Within r²SCAN+rVV10, the band of the Si-Si stretch of SiH3 bonded to Si (one mode per cell) at the reacting site after the step Si2H6(g) → Si2H5* + H* (at the two atoms of one dimer (bare Si and bare C)) on clean, 2×1-reconstructed (001) face of silicon (2.4 nm² surface cell) (remark: the product may have lower forms) is found to have a mean length of the stretching bonds of 2.347 Å, a Cartesian force constant between the bond's two atoms (along the bond) of 9.5 eV/Å² and a share of the named motion in the band of 64 %.

the electron-induced heterolytic cleavage TaF5(C2H4) → TaF4(C2H4)⁺ + F⁻ in the gas phase was studied in PBE0-D3(BJ)//ωB97X-D3(BJ) (remark: not checked against measurements), where its thermochemical threshold energy at 0 K equals 9.58 eV.

an isolated Cu adatom on Cu(111) with in-surface Mn at a concentration of 1/4 ML was studied in transition-state theory on RPBE with PBEsol's prefactor (remark: not checked against measurements; the added element's arrangement is assumed), where its rate per path of hopping in the easiest direction (25 °C) equals 3.5e+08 s⁻¹, its rate per path of hopping in the easiest direction (100 °C) equals 2e+09 s⁻¹, its rate per path of hopping in the easiest direction (250 °C) equals 1.5e+10 s⁻¹ and its rate per path of hopping in the easiest direction (400 °C) equals 4.5e+10 s⁻¹.

Within HSE06, O vacancy close to the Si(001)/HfO2 interface (interface 1: HfO2/top Si(001) face, depth into amorphous HfO2: 2.7 Å, site coordination: 3 Hf) (remark: one site in one model; shallow levels aren't counted; a nearby site is lower; a lower state of another sort isn't counted; a lower structure may be missing) is found to have a stable charge across the gap of Si of 2 e.

Within PBEsol (partly with r²SCAN force constants) + T-matrix and Boltzmann transport, carbon-site palladium (Pd_{C}) in 4H-SiC (4H, hexagonal carbon site, +2 charge state, defect density 1e20 cm⁻³, electron-phonon scattering neglected, isotropic average) (remark: the same calculation in r2SCAN missed its lab check on dopants that give free carriers; the defect's scattering is probably a little low; from a small supercell, whose images affect the defect strongly) is found to have a lattice thermal conductivity at 200 K of 191 W/(m K), a lattice thermal conductivity at 400 K of 122 W/(m K) and a lattice thermal conductivity at 600 K of 89.8 W/(m K).

A surface Ga atom (bonded to 4 O, and to N of the adsorbate; 1.8 Å below the adsorbate-free surface's top heavy atom) beside the adsorbed product of the step OH* + aniline → NHPh* + H2O on hydroxylated β-Ga2O3(010), with 5.8 terminal OH and 5.8 bridging OH per nm² (coverage 0.73 per nm²) was studied in r²SCAN on r²SCAN+rVV10 geometries (remark: the product may have lower forms), where its Bader charge of Ga (ground state) equals 1.90 e and its Bader charge of Ga (with the core hole, counting its charge) equals 2.27 e.

Within transition-state theory on optB88-vdW//r²SCAN+rVV10, the reaction Si-H* + HfCl4 → Si-Cl* + HfHCl3 on β-Si3N4(0001) with a mixed termination of Si-H at 6.0 nm⁻² and NH at 6.0 nm⁻² (at a gas pressure of 10 Pa, in a 1.50 nm² simulation cell) (remark: r2SCAN+rVV10 missed its lab check on sticking probabilities) is found to have a log10 of the net rate per site in s⁻¹, ignoring competing reactions (150 °C) of -12.9, a log10 of the net rate per site in s⁻¹, ignoring competing reactions (250 °C) of -10.7, a log10 of the net rate per site in s⁻¹, ignoring competing reactions (350 °C) of -9.1 and a log10 of the net rate per site in s⁻¹, ignoring competing reactions (450 °C) of -8.0.

atomic H adsorbed on Si-terminated tetragonal MoSi2(112) was studied in optB88-vdW//rev-vdW-DF2 (remark: the same calculation in rev-vdW-DF2 missed its lab check), where its formation energy (against H2(g)) equals -0.54 eV.

The reaction Mo(CO)6 → Mo(CO)5* + CO on TiN(111) with θ(O) = 1 at the next N sites and θ(H) = 1/3 on top of the O (at a gas pressure of 10 Pa, in a 0.93 nm² simulation cell) was studied in transition-state theory on rev-vdW-DF2//r²SCAN+rVV10 (remark: this method missed its lab check on sticking probabilities; the saddle may be that of another motion), where its log10 of the net rate per site in s⁻¹, ignoring competing reactions (150 °C) equals -11.5, its log10 of the net rate per site in s⁻¹, ignoring competing reactions (250 °C) equals -9.3, its log10 of the net rate per site in s⁻¹, ignoring competing reactions (350 °C) equals -7.7 and its log10 of the net rate per site in s⁻¹, ignoring competing reactions (450 °C) equals -6.6.

Within transition-state theory on r²SCAN+rVV10, MoCl5 adsorbed on a full inhibitor layer of butylphosphonic acid (bound by BuPO3H2 → PC4H10O3* + H*; 3.8 per nm²) on clean C54-TiSi2(001) (surface cell area 1.57 nm²) (remark: not checked against measurements; each molecule is taken to wait as the bound ion; the adsorbed precursor is ionized, so this holds only at about one per cell; the slab has a lower form; with estimated vibrations) is found to have a Arrhenius activation energy of molecular desorption (400 °C) of 2.00 eV, a log10 of the prefactor of molecular desorption in s⁻¹ (400 °C) of 16.8, a log10 of the rate constant of molecular desorption in s⁻¹ (250 °C) of -2.5, a log10 of the rate constant of molecular desorption in s⁻¹ (400 °C) of 1.8 and a log10 of the rate constant of molecular desorption in s⁻¹ (550 °C) of 4.6.

tetragonal BaPd2Sb2 (I4/mmm) (r2SCAN-optimized geometry) was studied in LAK (remark: without dispersion, so weakly bound layers or chains may lie too far apart), where its ballistic conductance per area (across the (001) plane) equals 0.536 ×10¹⁵ S/m², its ballistic conductance per area (across the (100) plane) equals 0.442 ×10¹⁵ S/m², its ballistic conductance per area (across the (110) plane) equals 0.431 ×10¹⁵ S/m², its ballistic conductance per area (across the (101) plane) equals 0.460 ×10¹⁵ S/m² and its ballistic conductance per area (across the (111) plane) equals 0.445 ×10¹⁵ S/m².

Within r²SCAN+rVV10, the reaction Hf(PMe3)2* + 4 F* → HfF4(PMe3)2(g) at the added Hf atom (originally bonded to 6 F) on HfF4(100) with a single extra HfF4 formula unit (1.52 nm² supercell) (remark: not checked against measurements; a state may be metastable) is found to have a desorption energy of the etch product of 3.13 eV.

the reaction Pt(acac)2* + H* → Pt(acac)* + Hacac* on Si-terminated PtSi(011) (axes b < a < c) (Hacac: acetylacetone (enol), acac: acetylacetonate) was studied in rev-vdW-DF2 (remark: a much lower path may exist; DFT didn't follow the whole path), where its Pt-O distance in the transition state (breaking bond) equals 2.03 Å, its O-H distance in the transition state (forming bond) equals 2.60 Å, its magnitude of the transition state's imaginary frequency (rigid slab) equals 132 cm-1, its net Bader charge on the adsorbate in the transition state equals -0.44 e and its zero-point correction to the forward barrier equals -0.06 eV.

Within HSE06, the complex formed by a zinc vacancy and zinc-site indium (V_{Zn}–In_{Zn}) in wurtzite ZnO (charge 0, spin 1/2, about C1 symmetry, nucleus: Zn with 4 O at 1.92 to 2.01 Å, 2.01 Å from the atom with the most spin) (remark: the isotropic part lacks core polarization) is found to have an isotropic ⁶⁷Zn hyperfine coupling a of -17.3 MHz and an axial ⁶⁷Zn hyperfine coupling b (A∥ = a + 2b) of 2.14 MHz.

a vanadium film strained to the in-plane lattice constant of bare cubic TaN(100) was studied in r²SCAN+rVV10, where its biaxial misfit strain (positive if stretched) (against its own bcc (100)) equals 4.3 %.

an isolated pair of neutral Rb and Tl atoms (lowest electronic state found, relative to the separate atoms) was studied in scalar-relativistic MP2 (remark: not checked against measurements; lacks spin-orbit coupling, which matters here), where its interaction energy (1.8 Å apart) equals 13.82 eV, its interaction energy (2 Å apart) equals 7.134 eV, its interaction energy (2.2 Å apart) equals 3.618 eV, its interaction energy (2.4 Å apart) equals 1.741 eV, its interaction energy (2.6 Å apart) equals 0.762 eV and its interaction energy (2.8 Å apart) equals 0.287 eV.

One H2O molecule in HfSiO4 in the amorphous state (bottleneck geometry for a single cell: centre to nearest atom of the empty glass 1.37 Å, shortest guest–glass separation H···O 1.70 Å) was studied in transition-state theory on r²SCAN+rVV10 (remark: not checked against measurements; a learned potential made the glass; bonds of the glass change; for the intact gas, which may also react with the glass; the barrier is only a lower bound for its path; uncertain by an order of magnitude or more; a real film may be far more permeable), where its log10 of the permeability in mol/(m s Pa) (that cell's, dilute gas, 200 °C) equals -20.1, its log10 of the permeability in mol/(m s Pa) (that cell's, dilute gas, 400 °C) equals -18.8 and its log10 of the permeability in mol/(m s Pa) (that cell's, dilute gas, 900 °C) equals -17.4.

Rh on Ga's site in zinc-blende GaAs (F-43m) was studied in r2SCAN, where its Bader charge of the Rh atom (defect charge +1) equals -0.05 e, its Bader charge of the Rh atom (defect charge 0) equals -0.10 e and its Bader charge of the Rh atom (defect charge -1) equals -0.15 e.

Al(N(CH3)2)Br2* on Al/Sc-terminated Al3Sc(111) was studied in rev-vdW-DF2, where its C-N bond length within the adsorbate equals 1.48 Å.

The band of the rock of CH3 bonded to N (the 3rd highest in wavenumber of 4 such; one mode per cell) at the reacting site after the step O-H* + SiMe2(NMe2)2 → O-SiMe2(NMe2)* + HNMe2 on α-cristobalite SiO2(101) slab bearing 4.9 single silanols (≡Si-OH) per square nanometer of surface (1.6 nm² surface cell) was studied in rev-vdW-DF2 (remark: not checked against measurements; the product may have lower forms), where its infrared intensity (per cell, field normal to the surface) equals 7.0 km/mol.

one Sb atom on free-standing monolayer 1H-WS2 with a vacancy of one W and three of its S neighbours (cut from the upper face) (where it lands from above) was studied in r²SCAN+rVV10, where its Bader charge of Sb equals 0.28 e, its Hirshfeld moment of Sb equals 0.03 μB, its net spin moment equals 1 μB and its shortest Sb-W distance equals 2.76 Å.

Within r2SCAN, layered hexagonal phase of AlN with a scandium cation fraction of 50%, constrained to stay flat (epitaxial constraint: wurtzite-phase (0001), biaxial strain +1%, single quasirandom configuration, Al24Sc24N48) (remark: not checked against measurements) is found to have an energy relative to the wurtzite film of 59.9 meV per formula unit.

the reaction SiH2Cl* → SiH2* + Cl* on Si-terminated ZrSi2(021) (axes c < a < b) was studied in rev-vdW-DF2 (remark: not checked against measurements), where its reaction energy (each species adsorbed separately) equals -0.61 eV.

a substitutional chlorine impurity (Cl_O) in amorphous In-Ga-Zn-O of composition In:Ga:Zn = 1:4:1 (O site, original bond lengths 1.91 Å (Ga), 1.92 Å (Zn), 2.44 Å (In)) was studied in DD-PBE0 (remark: a learned potential made the glass; not checked against measurements; one site in one model), where its reaction energy of filling the O vacancy (negative if favourable) (from ½Cl2, charge 0 when empty and +1 when filled, Fermi level at the conduction band minimum) equals -2.06 eV and its reaction energy of filling the O vacancy (negative if favourable) (from ½Cl2, charge +2 when empty and +1 when filled, Fermi level at the conduction band minimum) equals -2.70 eV.

Within r²SCAN+rVV10, aluminum and tungsten co-doped ZrO2, monoclinic P21/c polymorph, 6.25% and 3.12% of cation sites respectively (zero stress, one Zr29Al2WO64 special quasirandom structure (SQS)) is found to have a mean Born effective charge of Al of 3.49 e, a mean Born effective charge of Zr of 5.29 e, a mean Born effective charge of W of 6.67 e and a mean Born effective charge of O of -2.61 e.

Within LAK on r²SCAN geometries, an O atom (bonded to 1 In, 1 Ga and 2 Zn; 2.78 Å from the defect) at an O vacancy holding one H (charge -1; as H on metal; the missing O was bonded to 1 Ga and 3 Zn; nearest metals Zn at 2.0 Å, Ga at 2.2 Å, Zn at 2.5 Å, Zn at 2.5 Å and Zn at 2.7 Å) in low-density a-InGaZnO4 (ρ = 5.53 g/cm³) (remark: such values missed their lab check; a learned potential made the glass; it may ionize in a larger cell; metals trap two of the electrons, and in HSE06 such forms are almost never as stable as charge +1) is found to have a quadrupole coupling C_Q of ¹⁷O of 3.60 MHz.

A neutral Sn atom on Si's site in hydrogen-covered silicon (111) surface (1.15 nm² supercell) was studied in RPBE//r²SCAN+rVV10 (remark: r2SCAN+rVV10 missed its lab check), where its segregation energy from the eighth atomic layer to the top atomic layer (negative if favourable) equals 0.09 eV, its segregation energy from the eighth atomic layer to the second atomic layer (negative if favourable) equals -0.04 eV, its segregation energy from the eighth atomic layer to the third atomic layer (negative if favourable) equals -0.09 eV and its segregation energy from the eighth atomic layer to the fourth atomic layer (negative if favourable) equals -0.02 eV.

fluorine substituting for oxygen in amorphous indium gallium oxide with In:Ga = 1:5 (O site with original O–Ga bond lengths of 1.89, 1.93, 2.06 and 2.28 Å, EF at the CBM, referenced to ½F2 and ½O2) was studied in DD-PBE0 (remark: a learned potential made the glass; not checked against measurements; one site in one model; includes a lasting rearrangement of the glass), where its formation energy (charge +1) equals -0.50 eV and its formation energy (charge -1) equals 0.28 eV.

Within r²SCAN + Boltzmann transport with a constant mean free path, ThCr2Si2-type SrPd2Sb2 (r2SCAN-optimized geometry) (remark: this method missed its lab check; the bands' parts of the mean Hall coefficient nearly cancel, so unequal scattering could change even its sign) is found to have an ordinary weak-field Hall coefficient at 295 K (negative if electron-like) (field along a) of 1.25 ×10⁻¹⁰ m³/C, an ordinary weak-field Hall coefficient at 295 K (negative if electron-like) (field along c) of -0.951 ×10⁻¹⁰ m³/C and an ordinary weak-field Hall coefficient at 295 K (negative if electron-like) (averaged over directions) of 0.513 ×10⁻¹⁰ m³/C.

Within harmonic transition-state theory on RPBE//rev-vdW-DF2, cyclo[C(CH2CH2)CH(O)CHCHCHCH]* → cyclo[C(CH2CH)CH(O)CHCHCHCH]* + H* on Ru(10-11) is found to have a log10 of the forward rate constant in s⁻¹ (200 °C) of 10.6, a log10 of the forward rate constant in s⁻¹ (300 °C) of 11.1, a log10 of the forward rate constant in s⁻¹ (400 °C) of 11.5 and a log10 of the backward rate constant in s⁻¹ (300 °C, per site at unit coverages) of 7.7.

Within r²SCAN+rVV10, w-AlN:Er with Er at 4.17% of cation sites (zero stress, one Al46Er2N48 special quasirandom structure (SQS)) (remark: not checked against measurements) is found to have a lattice constant a of 3.131 Å and a lattice constant c of 5.001 Å.

Within scalar-relativistic LDA, a free pair of neutral hydrogen and silicon atoms (lowest-lying state found, classical elastic scattering, repulsive part of the interaction, vs. relative kinetic energy) (remark: not checked against measurements) is found to have a momentum-transfer cross section (at 100 eV) of 0.691 Å², a momentum-transfer cross section (at 300 eV) of 0.246 Å² and a momentum-transfer cross section (at 1000 eV) of 0.0682 Å².